LDA gives W-doped anatase TiO2 (2 W on Ti sites and 1 Ti vacancy per 8 formula units) (lowest-energy arrangement identified, zero stress, space group P2, ideal anatase setting with a ≤ b, monodomain, clamped (constant-strain) response at 0 K) (remark: the same calculation in r2SCAN+rVV10 missed its lab check) a mean static permittivity of 40.7, a static permittivity along a of 51.5, a static permittivity along b of 51.5 and a static permittivity along c of 19.1.
r²SCAN gives the point defect v_Mo^× in molybdenum monophosphide [P-6m2, no. 187] (chemical potentials bounded by the elemental phases or spontaneous vacancy formation, competing compounds not considered) (remark: not checked against measurements) a formation energy (Mo-rich) of 2.31 eV and a formation energy (P-rich) of 0.90 eV.
HSE06 ΔSCF gives an O atom (bonded to 2 Si at 1.59 to 1.64 Å with an angle of 155°; 2.7 Å from the defect's centre; 0.3 Å into the amorphous SiO2 from the interface) at an O vacancy with added N (charge -1; 0.1 Å into the Si0.5Ge0.5 from the interface) in a stack of SiO2 on the (001) surface of Si0.5Ge0.5 constrained in plane to the silicon lattice (remark: atoms' shifts narrowly missed their lab check; one small model of the interface; the alloy is an ordered stand-in; includes a wider rearrangement of the stack; atoms move off their sites) a core-level O 1s binding-energy shift (relative to the same atom without the defect) of -0.79 eV.
B2GP-PLYP-D3(BJ)//ωB97X-D3(BJ) predicts that the gas-phase dissociative electron attachment e⁻ + TeH(OMe) → Te(OMe)⁻ + H (remark: not checked against measurements) has a thermochemical threshold energy at 0 K of 0.70 eV.
transition-state theory on optB88-vdW//r2SCAN+rVV10 predicts that Mo(CO)6 adsorbed on a full inhibitor layer of 3-hexyne (bound by hexyne → C6H9* + ½ H2; 3.4 per nm²), less one molecule per cell, on W (110), bare (cell footprint 1.48 nm²) (remark: not checked against measurements; the adsorbed molecule has taken so much charge that it has all but reacted; with estimated vibrations) has a Arrhenius activation energy of molecular desorption (250 °C) of 3.19 eV, a log10 of the rate constant of molecular desorption in s⁻¹ (150 °C) of -18.5, a log10 of the rate constant of molecular desorption in s⁻¹ (250 °C) of -11.2 and a log10 of the rate constant of molecular desorption in s⁻¹ (350 °C) of -6.3.
PBEsol ΔSCF on r2SCAN+rVV10 geometries predicts that a surface Mo atom (bonded to 10 Mo, and to O of the adsorbate; 0.1 Å above the adsorbate-free surface's top heavy atom; one of 2 alike) beside intact adsorbed CoCp(CO)2 on bare (110)-oriented molybdenum surface (coverage 0.89 × 10¹⁴ cm⁻²) (remark: its lab check passed, but had no case like this) has a core-level Mo 3d5/2 binding energy (from the Fermi level, calibrated to one measured line) of 227.85 eV and a core-level Mo 3d5/2 binding-energy shift (relative to the substrate's own line) of -0.05 eV.
PBEsol with a finer k-mesh on r2SCAN+rVV10 geometries gives a short-circuited capacitor of tetragonal P4mm KNbO3(001) with Rh-terminated RhAl(001) electrodes (17 cation planes with KO outermost, RhAl (structure type CsCl) strained to the film's in-plane cell, sharp-interface monodomain model) (remark: the same calculation in HSE06 missed its lab check; the electrode is strained by up to 5.6%; carriers spilled into the film in r2SCAN+rVV10, so barriers and fields reflect a pinned band edge, not the interface) an electron barrier (interface that the polarization points away from) of 0.66 eV, an electron barrier (interface that the polarization points toward) of -0.02 eV, a hole barrier (interface that the polarization points away from) of 0.88 eV and a hole barrier (interface that the polarization points toward) of 1.56 eV.
r²SCAN predicts that an O atom (bonded to 1 In, 1 Ga and 1 Zn; 3.49 Å from the defect) at an O vacancy (charge 0; the missing O was bonded to 1 In, 1 Ga and 1 Zn; nearest metals Ga at 1.7 Å, In at 1.8 Å, Zn at 2.5 Å, Zn at 3.3 Å and Zn at 3.5 Å) in amorphous In-Ga-Zn oxide (In:Ga:Zn = 1:3:6) (remark: not checked against measurements; a learned potential made the glass; with the core hole its sign may differ) has an initial-state O 1s binding-energy shift (relative to its element's mean in the defect-free film) of -0.71 eV and an initial-state O 1s binding-energy shift (relative to the same atom without the defect) of -0.04 eV.